| crystal | symmetry | case | theory | remark | result |
|---|---|---|---|---|---|
| Ti₂Ni₂GeSi | P2₁/m | (010) in-plane biaxial strain of +0.5% | GGA-PBEsol | doubtful: the average over energy may be far from the value at the Fermi level itself, and can even change the other way | electronic density of states near the Fermi level (within about 0.4 eV) 0.538 states/eV per atom |
| gold copper palladium antimonide (Au₄Cu₂Pd₃Sb₃) | P3m1 | - | r²SCAN | - | electronic density of states near the Fermi level (within about 0.4 eV) 0.458 states/eV per atom |
| W₂Ti₂STe₇ | Cm | - | r²SCAN | - | electronic density of states near the Fermi level (within about 0.4 eV) 0.622 states/eV per atom |
| hafnium titanium nickel silicide (Hf₂TiNiSi₈) | Pm | (001) in-plane biaxial strain of +4.5% | GGA-PBEsol | - | electronic density of states near the Fermi level (within about 0.4 eV) 0.338 states/eV per atom; energy relative to the unstrained structure 29.28 meV/atom; average in-plane normal stress (+ tensile, − compressive) 6.681 GPa |
| hafnium tantalum silicide (HfTaSi) | Pnma | - | r²SCAN | - | electronic density of states near the Fermi level (within about 0.4 eV) 0.473 states/eV per atom |
| hafnium titanium silicide (HfTi₃Si₄) | P2₁/m | - | WC | - | electronic density of states near the Fermi level (within about 0.4 eV) 0.401 states/eV per atom |
| Mo₄S₃Te₅ | Pm | - | r2SCAN+D3(BJ) | - | electronic density of states near the Fermi level (within about 0.4 eV) 0.295 states/eV per atom |
| Pb₃C₂Ge | P3m1 | - | SCAN | - | electronic density of states near the Fermi level (within about 0.4 eV) 0.344 states/eV per atom |
| Ru₁₁Pt intermetallic | Pmm2 | +1.5% uniaxial strain parallel to [100] | LDA (VWN) | - | electronic density of states near the Fermi level (within about 0.4 eV) 0.879 states/eV per atom |
| lutetium nickel phosphide (Lu₂Ni₁₂P₇) | P-6 | (0001) in-plane biaxial strain of +3% | r²SCAN | - | electronic density of states near the Fermi level (within about 0.4 eV) 0.528 states/eV per atom |
| cobalt nickel silicide (Co₄NiSi₁₀) | Immm | under 4 GPa | r²SCAN | - | electronic density of states near the Fermi level (within about 0.4 eV) 0.265 states/eV per atom |
| SnReS₂Se₂ | P3m1 | (0001) in-plane biaxial strain of -2% | r2SCAN+D3(BJ) | - | electronic density of states near the Fermi level (within about 0.4 eV) 0.442 states/eV per atom; energy relative to the unstrained structure 12.14 meV/atom; average in-plane normal stress (+ tensile, − compressive) -4.597 GPa |
| Mg₂Pt intermetallic | P6₂22 | - | r2SCAN+rVV10 | - | electronic density of states near the Fermi level (within about 0.4 eV) 0.334 states/eV per atom |
| Zr₂CN | Imma | - | WC | - | electronic density of states near the Fermi level (within about 0.4 eV) 0.254 states/eV per atom |
| CoAg₂Al₃ intermetallic | P3m1 | spin polarization neglected | WC | - | electronic density of states near the Fermi level (within about 0.4 eV) 0.588 states/eV per atom |
| rhenium molybdenum oxide (Re₃MoO₁₂) | P4/mmm | - | r²SCAN | doubtful | electronic density of states near the Fermi level (within about 0.4 eV) 0.203 states/eV per atom |
| GaB₂N₃ | P-6m2 | - | r2SCAN+rVV10 | - | electronic density of states near the Fermi level (within about 0.4 eV) 0.230 states/eV per atom |
| zirconium tungsten molybdenum sulfide (Zr₂WMoS₈) | P3m1 | +1.5% [1-100] uniaxial strain, lateral dimensions fixed | LDA | doubtful | electronic density of states near the Fermi level (within about 0.4 eV) 0.159 states/eV per atom |
| hafnium tungsten molybdenum nitride (HfW₃Mo₂N₆) | P-3m1 | under 8 GPa | GGA-PBEsol | - | electronic density of states near the Fermi level (within about 0.4 eV) 0.382 states/eV per atom |
| Ta2NbN3 | P3 | - | GGA-PBE | - | electronic density of states near the Fermi level (within about 0.4 eV) 0.112 states/eV per atom |
| Li₄Sr intermetallic | P6₃/mmc | -2.4% uniaxial strain parallel to [0001] | WC | - | electronic density of states near the Fermi level (within about 0.4 eV) 0.611 states/eV per atom |
| zirconium molybdenum silicide (ZrMoSi₄) | P2 | -0.8% uniaxial strain parallel to [001] | GGA-PBE | - | electronic density of states near the Fermi level (within about 0.4 eV) 0.316 states/eV per atom; energy relative to the unstrained structure 0.789 meV/atom; uniaxial tensile stress (negative in compression) -2.042 GPa |
| body-centered cubic tin | - | - | PBE+D2 | - | electronic density of states near the Fermi level (within about 0.4 eV) 0.599 states/eV per atom |
| tungsten titanium oxide (WTi₃O₈) | C2/m | (001) in-plane biaxial strain of +2% | GGA-PBEsol | - | electronic density of states near the Fermi level (within about 0.4 eV) 0.560 states/eV per atom |
| ZrNbN2 | Imma | -0.5% uniaxial strain along [100] | GGA-PBEsol | - | electronic density of states near the Fermi level (within about 0.4 eV) 0.382 states/eV per atom; energy relative to the unstrained structure 0.340 meV/atom; uniaxial tensile stress (negative in compression) -1.893 GPa |
| La11Ni4In9 | Cmmm | +3.38% shear strain between [001] and [010] | r2SCAN+SOC | - | electronic density of states near the Fermi level (within about 0.4 eV) 0.643 states/eV per atom |
| ZnMnSeTe | R-3m | spin polarization neglected | WC | - | electronic density of states near the Fermi level (within about 0.4 eV) 1.224 states/eV per atom |
| tantalum niobium carbide (Ta₅NbC₆) | P-6 | - | rSCAN | - | electronic density of states near the Fermi level (within about 0.4 eV) 0.442 states/eV per atom |
| tin silicide (Sn₇Si₅) | P3m1 | +2.4% uniaxial strain parallel to [11-20] | GGA-PBEsol | doubtful: the k-mesh, or the interpolation on it, may be too coarse | electronic density of states near the Fermi level (within about 0.4 eV) 0.200 states/eV per atom |
| titanium niobium carbide (Ti₄Nb₄C₅) | Cm | (001) in-plane biaxial strain of +1.2% | GGA-PBE | - | electronic density of states near the Fermi level (within about 0.4 eV) 0.481 states/eV per atom; energy relative to the unstrained structure 4.017 meV/atom; average in-plane normal stress (+ tensile, − compressive) 4.072 GPa |
| tungsten molybdenum silicide (W₃MoSi₈) | P2/m | - | GGA-PBE | - | electronic density of states near the Fermi level (within about 0.4 eV) 0.133 states/eV per atom |
| lead tin ruthenium oxide (Pb₃SnRu₂O₉) | P4/mmm | (001) in-plane biaxial strain of +1.5% | GGA-PBEsol | - | electronic density of states near the Fermi level (within about 0.4 eV) 0.367 states/eV per atom; spin polarization near the Fermi level -10.94 %; max. atomic spin moment m_s 0.971 μ_B; energy relative to the unstrained structure 5.742 meV/atom; average in-plane normal stress (+ tensile, − compressive) 4.942 GPa |